Calculated properties

At the Boltzmann equation in PET-MAD, on a structure that the potential relaxed and DFT didn't level, lutetium orthotantalate (P2/c) (temperature: 300) shows an average κ$_{L}$ at 300 K (MLIP, BTE) of 5.42 W m⁻¹ K⁻¹, a lattice thermal conductivity (LTC) along the highest-LTC direction, MLFF-based BTE, 300 K of 6.73 W m⁻¹ K⁻¹, a smallest eigenvalue of κ$_{lat}$ (ML potential, phonon BTE, T = 300 K) of 3.43 W m⁻¹ K⁻¹, an anisotropy factor κ$_{lat}$(max)/κ$_{lat}$(min) at T = 300 K from the BTE with MLIP force constants of 1.96, an orientation-averaged phonon thermal conductivity at 300 K excluding phonon-isotope scattering (BTE with MLIP force constants) of 5.42 W m⁻¹ K⁻¹ and a mean relative phonon linewidth at 300 K (BTE, machine-learning potential) of 2.22 %.
At the r2SCAN+rVV10 level, LiSnN (lithium tin nitride) (P6$_{3}$mc) shows a r2SCAN Boltzmann-transport lattice thermal conductivity κ$_{l}$ along the best-conducting direction at 300 K of 9.76 W m⁻¹ K⁻¹.
At the r2SCAN+rVV10 level, intermetallic YCd$_{4}$ (I4/m) shows a formation energy of -0.2 eV/atom.
At the r²SCAN level, the (110) Ag$_{2}$HgGeSeS$_{3}$ surface (Pmn2$_{1}$) shows a specific surface energy of 0.2 J/m2.
According to r2SCAN+rVV10, Pr$_{2}$SiO$_{4}$(CN$_{2}$) (P$\bar{1}$) has a bulk modulus B of 100 GPa.
At the r²SCAN level, Au$_{8}$SnS$_{6}$ (gold tin sulfide) (Pna2$_{1}$) shows a net magnetization of 0.0 μB/atom.
According to r2SCAN+D4, for the best-conducting or the mean polarisation, 1T-titanium(IV) selenide (remark: above a zero of ε1 at 0.35 eV that is too damped to count) has a lowest plasmon energy for the most conductive or the average polarisation of 6.97 eV.
According to r²SCAN, L12 FePt$_{3}$ (Pm$\bar{3}$m) has a computed band gap of 0.0 eV.
At the HSE level, Bi$_{2}$FeO$_{6}$ (bismuth iron oxide) (P$\bar{1}$) shows a computed band gap of 2.0 eV.
According to r2SCAN+rVV10, the (01$\bar{1}$2) face of NaSr$_{3}$NbO$_{6}$ (sodium strontium niobium oxide) (R$\bar{3}$c) has a specific surface energy of 1.2 J/m2.
At the Boltzmann equation in r2SCAN level, Ta$_{3}$O$_{2}$ (tantalum oxide) (Aem2) (remark: without scattering by electrons; metallic, and in good metals electrons carry most of the heat; the lattice part leaves out scattering by electrons, so may be too high) shows a ratio of κ$_{L}$ in the most conductive direction to that in the least conductive at 300 K (Boltzmann transport, r²SCAN) of 1.74, a κ$_{lat}$ along the lowest-conductivity axis (T = 300 K, BTE, r²SCAN) of 7.83 W m⁻¹ K⁻¹, a lattice thermal conductivity (κ$_{xx}$ + κ$_{yy}$ + κ$_{zz}$)/3 at 300 K (r2SCAN, BTE) of 10.24 W m⁻¹ K⁻¹ and a direction-averaged κ$_{L}$ (r2SCAN, 300 K, 20 nm grains) of 2.83 W m⁻¹ K⁻¹.
At the AMSET without the carriers' screening of phonons (r2SCAN's bands fitted to HSE06's, with spin-orbit coupling) level, Ag$_{2}$CdSiTe$_{4}$ (I$\bar{4}$2m) shows a relative contribution of polar optical phonons to electron scattering in the pure crystal at 300 K of 96 %, an AMSET n-type PF_best/PF_worst at 300 K and the optimal doping for the best axis of 1.1, an n-type PF_max at 300 K (AMSET, best axis) of 4.9 μW/(cm K²), an electron conductivity σ$_{n}$ at 300 K (10¹⁹ electrons/cm³, AMSET) of 550 S/cm and a μ$_{e}$ (n = 10¹⁹ cm⁻³, 300 K, AMSET) of 343 cm²/(V s).
According to r²SCAN, Ti$_{2}$ZnN (titanium zinc nitride) (Cmcm) has a ξ$_{0}$ (clean limit, r2SCAN) of 336 nm, a λ$_{L}$ (clean limit) of 77 nm, a λ⟨ω²⟩ (r2SCAN) of 540 meV² and an α²F-weighted log-average phonon energy from r2SCAN of 24.1 meV.
At the HSE level, Zn8TeS7 (F-43m) shows a computed band gap in the presence of spin-orbit coupling of 2.30 eV, a density of 4.32 g/cc and an energy relative to competing phases of 37 meV per atom.
According to strained cells' stresses (r2SCAN), pyrite-type CdS$_{2}$ (Pa$\bar{3}$) (temperature: 900, bands: hse06, carriers: electrons, doping: 19) has a P-wave modulus M as provided to AMSET of 102 GPa.
At the r2SCAN, for the best-conducting or the mean polarisation level, intermetallic Nd$_{2}$Mg (Cmcm) (remark: above a zero of ε1 at 1.14 eV that is too damped to count) shows a lowest plasmon energy for the most conductive or the average polarisation of 10.88 eV.